formula & space group & system & functional & remark & result \\
\hline
bare Mo(110) & - & intact adsorbed Ta(NMe2)5, coverage 0.89 per nm² & r2SCAN on r2SCAN+rVV10 geometries & partly dissociated, with a bond stretched by over 18%; at best metastable, as a reacted form is lower & work function after adsorption 3.02 eV \\
bare (110)-oriented tungsten surface & - & C atom (in C8H10O2Ru; bonded to 2 H, C and Ru; one of 2 alike) of the adsorbed product of the step Ru(dmbd)(CO)3 → Ru(dmbd)(CO)2* + CO* (dmbd = 2,3-dimethylbutadiene), areal coverage of 0.88 per square nanometer & r2SCAN ΔSCF on r2SCAN+rVV10 geometries & not checked against measurements; the product may have lower forms & core-level C 1s binding-energy shift (relative to C bonded to 2 H, C and Ru in gaseous Ru(dmbd)(CO)3, after adding the adsorbate-free surface's work function) -1.61 eV; initial-state part of the C 1s shift (relative to C bonded to 2 H, C and Ru in gaseous Ru(dmbd)(CO)3, after adding the adsorbate-free surface's work function) 0.44 eV; final-state (screening) part of the C 1s shift (relative to C bonded to 2 H, C and Ru in gaseous Ru(dmbd)(CO)3, after adding the adsorbate-free surface's work function) -2.05 eV \\
aqueous cleavage of the Si-O bond of Si(OH)2-O in the ring Si(OH)2O(Si(OH)2O)3 (a cluster model of SiO2) by HF with H3O⁺ & - & 1 M pre-complexed etchant, +3 explicit H2O, associative route & PBE0-D3(BJ)/SMD//B3LYP-D4 & this method missed its lab check & free energy of the product complex with respect to the isolated reactants at 25 °C -11.0 kJ mol⁻¹ \\
tetragonal Ca2 Na2 O10 Ta3 & No. 139 & cell and coordinates from the r²SCAN meta-GGA & PBEsol & - & specific Sharvin conductance, (001) plane 0.00277 ×10¹⁵ S/m²; specific Sharvin conductance, (100) plane 0.189 ×10¹⁵ S/m²; specific Sharvin conductance, (110) plane 0.194 ×10¹⁵ S/m²; specific Sharvin conductance, (101) plane 0.187 ×10¹⁵ S/m²; specific Sharvin conductance, (111) plane 0.193 ×10¹⁵ S/m² \\
the gas-phase dissociation TiCl(NH2)2 → Ti(NH2)2 + Cl & - & - & ωB97M-V//ωB97X-D3(BJ) & not checked against measurements & 0 K bond dissociation energy 5.03 eV \\
amorphous InGaZnO4 quenched at 270 K/ps & - & H atom (neighbours Zn at 1.73 Å (which has 3 O), In at 2.06 Å (5 O), In at 2.29 Å (5 O); nearest O at 2.72 and 2.76 Å) at an O vacancy holding one H (charge -1; as H on metal; the missing O was bonded to 2 In and 2 Zn; nearest metals Zn at 1.8 Å, In at 2.1 Å, Zn at 2.1 Å, In at 2.4 Å and Ga at 3.3 Å) & r2SCAN & such values missed their lab check, which had only other elements; a learned potential made the glass; it may ionize in a larger cell; metals trap two of the electrons, and in HSE06 such forms are almost never as stable as charge +1 & ²H quadrupolar coupling constant (C_Q) 0.038 MHz; quadrupolar asymmetry parameter ηQ 0.71 \\
PSG with a 1:8 P:Si atomic ratio (modeled as Si32P4O74) & - & reaction P=O + H2O → P(OH)-OH of one molecule with one P=O bond, at one representative 1.45 Å bond, attacked P with P–O bond lengths of 1.45, 1.57, 1.57 and 1.58 Å, double-bonded O bound to 1 P & r2SCAN+rVV10 & this method missed its lab check on reaction energies; the glass is a bond-switching model & energy of reaction from the separated gas molecule and glass, negative when energetically favored 0.35 eV \\
SiI3OC(CH3)(CHC(CH3)(O))* → SiI2OC(CH3)(CHC(CH3)(O))* + I* on Ni/Si-terminated NiSi(111) & - & - & rev-vdW-DF2 & not checked against measurements; a lower, chelated state may have been missed & reaction energy for separately adsorbed reactants and products -1.65 eV \\